{"formula": "chalcopyrite ZnSiAs2", "case": "-2% biaxial strain parallel to (100)", "xc": "PBEsol", "volume [Å³/atom]": 20.9}
{"formula": "BiSbTe3", "case": "two-dimensional crystal, -0.5% equibiaxial in-plane strain", "xc": "PBE", "electron effective mass [m_e]": 0.10}
{"formula": "TiKS2", "sg": "R-3m", "xc": "PBEsol", "magnetic moment [μB/atom]": 0.00}
{"formula": "cubic perovskite CdCsF3", "case": "+2% biaxial strain parallel to (111)", "xc": "r2SCAN", "volume [Å³/atom]": 18.4}